Computed values

gas-phase reaction SiMe3(NEtMe) → SiMe2(NEtMe) + Me by ωB97M-V//PBE0-D3(BJ) → reaction enthalpy for bond cleavage at 298 K 387.2 kJ mol⁻¹, Gibbs free energy change of the reaction at 298 K and 1 bar 338 kJ mol⁻¹, Gibbs free energy change of the reaction at 500 K and 1 bar 304 kJ mol⁻¹, Gibbs free energy change of the reaction at 700 K and 1 bar 270 kJ mol⁻¹
one Mn atom on free-standing pristine monolayer 1H-WSe2, where it lands by r2SCAN+rVV10 (remark: this method missed its lab check) → magnitude of z relative to the sheet midplane 3.39 Å
2H-WSe2 (space group P63/mmc), Pb on W's site by DD-RSH-CAM → lowest thermodynamically stable charge state -2 e
clean Si(001)-2×1, reaction SiH3CH3(g) → SiH2CH3* + H* (dissociative adsorption) at the two atoms of one dimer (bare Si and bare Si), 2.36 nm² cell by r2SCAN+rVV10 (remark: this method missed its lab check on barriers) → ΔE‡ (from the adsorbed state) 0.33 eV, apparent activation energy (TS relative to the separated reactants) -0.28 eV, reverse barrier height Eb,rev 2.06 eV, effective energy barrier (largest climb from any state to any later state on the path) 0.33 eV
otherwise H-covered Si(001)-2×1, reaction GeH3* + H* → GeH2* + H2(g) (elimination from an adsorbed fragment; the group's H leaves with the other site's H) at the two atoms of one dimer (Ge-GeH3 and Ge-H), 2.36 nm² cell by r2SCAN+rVV10 → ZPE correction to the barrier -0.11 eV
amorphous SiO2 with 4.1 Si-CH3 per nm², C atom (in a molecule with no bond to the surface; bonded to 2 H, N and C; one of 4 alike) of intact adsorbed Hf(NEtMe)4, coverage 0.69 per nm² by r2SCAN ΔSCF on r2SCAN+rVV10 geometries (remark: its lab check passed, but had no case like this; one small patch, and a learned potential made the glass) → C 1s binding energy (referenced to the vacuum level of the adsorbate-free surface, calibrated to one measured line) 290.08 eV
single CH-for-Se substitution in freestanding 1L InSe by rev-vdW-DF2 (remark: a lower bound, as the guest's own compounds aren't counted; not checked against measurements) → formation energy of the neutral defect under In-rich conditions, with C from graphite and H from H2 gas 2.54 eV, formation energy of the neutral defect under Se-rich conditions, with C from graphite and H from H2 gas 3.43 eV
adsorbed CH3C(C)CHC(C)CH on Ru(0001) by rev-vdW-DF2 → shortest C-Ru distance (adsorbate C, surface Ru) 1.96 Å, longest carbon-carbon bond length in the adsorbate 1.51 Å
gas-phase H2 activation by PtCl2(CO) through oxidative addition to yield PtH2Cl2(CO) by transition-state theory with Eckart tunneling on ωB97M-V//ωB97X-D3(BJ) (remark: this method missed its lab check on rates; overstated, as the saddle lies below the reactants; may be far slower at low pressure) → log10 of the per-collision reaction probability at 100 °C in the high-pressure limit -1.4, log10 of the per-collision reaction probability at 200 °C in the high-pressure limit -1.7, log10 of the per-collision reaction probability at 300 °C in the high-pressure limit -1.8, log10 of the per-collision reaction probability at 400 °C in the high-pressure limit -2.0
AlMeCl2 adsorbed on bare Co(0001), coverage 1.19 per nm², reacted: split into AlCH3 (on Co) and 2 × Cl (on Co), 2 Al-Cl bonds opened by r2SCAN+rVV10 → total Bader charge of the atoms originally in the adsorbate -0.02 e, change in work function on adsorption (ΔΦ) -0.46 eV, absolute value of the Hirshfeld magnetic moment on the adsorbate 0.03 Bohr magnetons
hydroxylated bixbyite In2O3(111) [3.4 bridging OH nm⁻², 2.3 OH nm⁻² → Br], reaction OH(surface) + HBr(g) → Br(surface) + H2O(g), surface area of 1.78 nm² per cell by r2SCAN+rVV10 (remark: not checked against measurements) → average reaction energy from zero to this coverage -1.10 eV, mean reaction energy between 1.1 nm⁻² and this coverage -0.93 eV
the gas-phase dissociation AlCpMe2 → AlCpMe + CH3 by r2SCAN-D4//ωB97X-D3(BJ) (remark: not checked against measurements) → energy required to break the bond at T = 0 K 3.02 eV
inward diffusion of H at the Ni-terminated δ-Ni2Si(100) surface, axes b < a < c, 1.9 H atoms/nm², from its most stable site up to 2.15 Å deep to that 2.15 to 4.3 Å deep by rev-vdW-DF2 (remark: not checked against measurements) → overall activation energy (no ZPE) 0.59 eV, zero-point energy (ZPE) contribution to the activation barrier -0.02 eV, preexponential factor A at 300 °C 1e+13 s⁻¹
rutile GeO2 (space group P42/mnm), P on Ge's site, charge +1, no free-carrier scattering, 1e20 defects/cm³, averaged over directions by HSE06 (partly with r2SCAN force constants) + T-matrix and Boltzmann transport (remark: the same calculation in r2SCAN missed its lab check on dopants that give free carriers; the defect's scattering is probably a little low) → lattice thermal conductivity at 300 K with defect scattering from force-constant changes only 47.2 W/(m K)
aqueous conversion of [Hf(O2)(OH)4(H2O)]²⁻ (distorted pentagonal bipyramidal, singlet, ligand bound by 2 O) to [Hf(HO2)(OH)5]²⁻ (octahedral, singlet, ligand bound by 1 O, protonated at O), balanced by liquid water; ligand, in any protonation state: peroxide by LC-ωPBE-D3(BJ)/SMD//B3LYP-D4 with no outer waters (remark: not checked against measurements) → standard free energy change ΔG° at 25 °C -2.6 kJ mol⁻¹
reaction Ta(N(CH3)2)2(NH3)* → Ta(N(CH3)2)2* + NH3* on N-terminated ε-TaN(10-11) by optB88-vdW//rev-vdW-DF2 (remark: the same calculation in rev-vdW-DF2 missed its lab check) → barrier height from the adsorbed reactant to the transition state 0.69 eV
SiCl3CH2CHCH2* → CH2CHCH2* + SiCl3* on Co/Si-terminated CoSi2(110) by harmonic transition-state theory on RPBE//rev-vdW-DF2 (remark: only an estimate, as no saddle converged) → base-10 logarithm of the forward reaction rate constant in s⁻¹ at 200 °C -1.6, base-10 logarithm of the forward reaction rate constant in s⁻¹ at 300 °C 0.9, base-10 logarithm of the forward reaction rate constant in s⁻¹ at 400 °C 2.6, log10 of the reverse rate constant in s⁻¹ at 300 °C, per site at unit coverages -2.0, log10 of the reactive sticking coefficient at 300 °C -18.7
wurtzite ZnO containing 25 at.% cadmium relative to total cations, (0001) layer biaxially strained by +3%, one Zn36Cd12O48 quasirandom cell, no configurational averaging by r²SCAN (remark: not checked against measurements) → cell parameter a 3.430 Å, c-axis length 5.117 Å
amorphous 2:1:3 indium-gallium-zinc oxide, O atom (bonded to 1 In, 1 Ga and 2 Zn; 2.93 Å from the defect) at an O vacancy holding two H (charge 0; as two H on metals; the missing O was bonded to 1 In, 1 Ga and 2 Zn; nearest metals Ga at 1.9 Å, Zn at 2.1 Å, Zn at 2.1 Å, In at 2.4 Å and Zn at 3.3 Å) by r²SCAN (remark: not checked against measurements; a learned potential made the glass; with the core hole its sign may differ) → initial-state contribution to the O 1s binding energy shift from the average over O atoms in the defect-free film 0.26 eV, initial-state O 1s core-level binding energy shift relative to the same atom in the defect-free structure 0.05 eV
reaction Ir(cod)(Cp)* → Ir(cod)* + (Cp)* on Ir(111), cod: 1,5-cyclooctadiene by rev-vdW-DF2 (remark: this method puts whole depositions too far uphill) → reaction energy with each species adsorbed separately -2.90 eV
Pca2_1 Hf0.5Zr0.5O2:(Y,Ti) with 6.25% Y and 3.12% Ti on the cation sublattice and 1.56% charge-compensating V_O on the O sublattice, σ = 0, one Zr15Hf14Y2TiO63 SQS supercell, coherent polarization reversal with polar/spacer layer exchange by r²SCAN (remark: not checked against measurements) → ΔEsw (switching barrier) 34.5 meV per formula unit, end-point energy difference of the switching path (final minus initial) at fixed dopant arrangement 7.8 meV per formula unit, ½ΔP on switching, c-axis component 46.5 μC/cm2
non-crystalline Ga2O3, Ga atom (bonded to 5 O; to 4 O without the defect; 3.88 Å from the defect) at an O vacancy (charge +2; the missing O was bonded to 3 Ga; nearest metals Ga at 2.1 Å, Ga at 2.4 Å, Ga at 3.0 Å, Ga at 3.2 Å and Ga at 3.5 Å) by LAK on r2SCAN geometries (remark: such values missed their lab check; a learned potential made the glass; the structure isn't a minimum in HSE06; includes a lasting rearrangement of the glass) → ⁷¹Ga quadrupole coupling constant (C_Q) 17.0 MHz
chlorotrimethylsilane on the bare RuO2(110) surface, coverage 0.85 per nm², reacted: split into SiC3H9 (on O) and Cl (on Ru), 1 Si-Cl bond opened by vdW-DF2 (remark: the same calculation in r2SCAN+rVV10 missed its lab check; other products may be lower) → energy change on reactive adsorption of the gas-phase molecule (negative if exothermic) -2.11 eV
perovskite cell of 4 SrTiO3 units with 1 of its titanium atoms replaced by zirconium, (111) epilayer, in-plane strain ε∥ = -2%, space group P1, pseudocubic a ≤ b ≤ c by r2SCAN+rVV10 (remark: not checked against measurements; for one orientation of the dopants) → lattice parameter along the a axis 3.901 Å, cell length b 3.911 Å, cell length c 3.945 Å, volume per f.u. 60.14 Å3, mean interoctahedral B–X–B bond angle 166.5 degrees, greatest deviation of any interaxial angle from 90° 1.6 degrees
Mg-doped rutile TiO2 with 1 Mg replacing Ti and 1 O vacancy per 8 formula units, lowest-energy config. found, fully strained (101) epi film on RuO2, SG P1, ideal rutile a, b, c axes by r2SCAN+rVV10 (remark: not checked against measurements; for one orientation of the dopants; undoped rutile TiO2 comes out much too soft; includes local shifts around the defects) → mean Ti polar displacement ⟨ua⟩ 0.002 Å, average Ti polar off-centering along b 0.002 Å, mean polar displacement Δ_Ti along c 0.087 Å, ionic polarization calculated from formal charges 14.4 μC/cm2
an isolated pair of neutral Ni and Ag atoms, lowest electronic state found by scalar-relativistic r2SCAN → ε_HOMO(R = 0.3 Å) -5.64 eV, ε_HOMO(R = 0.35 Å) -3.50 eV, ε_HOMO(R = 0.4 Å) -5.23 eV, ε_HOMO(R = 0.45 Å) -5.13 eV, ε_HOMO(R = 0.5 Å) -5.39 eV, ε_HOMO(R = 0.6 Å) -5.17 eV
OH⁻-induced splitting of Si(OH)3-SnH3 (SiGeSn model cluster) at its Si–Sn bond under aqueous conditions, with 3 extra explicit water molecules and 1 M etchant, via an associative route by ωB97M-V/SMD//B3LYP-D4 (remark: this method missed its lab check) → ΔG of the reactant complex vs. separated reactants (25 °C) -16.1 kJ mol⁻¹, Gibbs energy of activation for TS1 measured from the separated reactants (Si-O formation and H transfer, 25 °C) 33.9 kJ mol⁻¹, Gibbs free energy at 25 °C of adduct intermediate Int1 referenced to the infinitely separated reactants 5.0 kJ mol⁻¹, Gibbs free energy of TS2 (Si–Sn bond cleavage) relative to the separated reactants at 25 °C 22.9 kJ mol⁻¹, ΔG(separated reactants → Int2) at 25 °C, with the bond cleaved and a new substituent on the central atom -82.6 kJ mol⁻¹, free energy of the H-transfer transition state TS3 relative to the isolated reactants at 25 °C -36.2 kJ mol⁻¹
the gas-phase dissociative ionization e⁻ + BH2Me → BH2 + CH3⁺ + 2 e⁻ by B2GP-PLYP-D3(BJ)//ωB97X-D3(BJ) (remark: not checked against measurements) → 0 K thermochemical threshold energy 14.17 eV
clean W(110), reaction Hf(NMe2)4 → C8H23HfN4* + H* (by C-H scission; Hf(NMe2)4 = tetrakis(dimethylamido)hafnium) at a full inhibitor layer of benzenethiol (bound by PhSH → C6H5* + S* + ½ H2; 2.0 per nm²), A = 1.48 nm² per cell by optB88-vdW//r2SCAN+rVV10 (remark: not checked against measurements; a product has no bond to the surface, and might desorb) → ΔE_rxn (separated reactants → adsorbed products) -0.67 eV
dissociative electron capture by VCl to give V + Cl⁻ in the gas phase by r2SCAN-D4//ωB97X-D3(BJ) (remark: not checked against measurements; a ground state's spin is unsure) → 0 K thermochemical threshold energy 1.37 eV
gaseous triphenylbismuth (BiPh3), C atom (bonded to H and 2 C; the 2nd highest in binding energy of 3 such; one of 6 alike), molecule in isolation by PBEsol ΔSCF on r2SCAN+rVV10 geometries (remark: its lab check passed, but lacked some of these elements) → C 1s CEBE (vs. vacuum, calibrated to one measured line) 289.98 eV, C 1s binding energy shift relative to C bonded to 4 H in gas-phase CH4 -0.86 eV
reaction RuH2(PF3)* → RuH(PF3)* + H* on CsCl-type RuSi(110) by non-spin-polarized r2SCAN+rVV10//rev-vdW-DF2 (remark: the same calculation in rev-vdW-DF2 missed its lab check; these minima needn't be the lowest) → Ea (forward, from the last local minimum before the TS) -0.009 eV, activation energy for the back reaction from the local minimum just after the saddle point 0.284 eV